{"compound": "tetragonal NpMn2Si2 (neptunium manganese silicide)", "space_group": "No. 123", "method": "r2SCAN", "net spin moment [μB/atom]": 1.01}
{"compound": "LiCoCl3", "space_group": "Cmc21", "system": "spins ferromagnetic", "method": "TASK", "net spin moment [μB/atom]": 0.60}